Computed values

In-Ga-O in the amorphous phase (In:Ga at. ratio 2:1), O atom (bonded to 1 In and 2 Ga; 2.87 Å from the defect) at an O vacancy holding two H (charge 0; as two H on metals; the missing O was bonded to 1 In and 2 Ga; nearest metals Ga at 1.9 Å, Ga at 2.0 Å, In at 2.5 Å, In at 3.1 Å and In at 3.3 Å) by LAK on r²SCAN geometries (remark: such values missed their lab check; a learned potential made the glass) → quadrupole coupling C_Q of ¹⁷O 5.19 MHz
In-Ga-O in the amorphous phase (In:Ga at. ratio 1:5), O atom (bonded to 3 Ga; 3.44 Å from the defect) at an O vacancy (charge +2; the missing O was bonded to 2 In and 2 Ga; nearest metals Ga at 1.7 Å, Ga at 2.2 Å, In at 2.5 Å, In at 2.9 Å and Ga at 3.1 Å) by HSE06 on r²SCAN geometries (remark: such values missed their lab check; a learned potential made the glass; includes a lasting rearrangement of the glass) → quadrupole coupling C_Q of ¹⁷O 6.16 MHz